First-principles data

compound & symmetry & theory & calculated minimum vertical gap between the valence and conduction bands [eV] \\
\hline
CsS$_{2}$Y & R$\bar{3}$m & HSE06 & 3.71 \\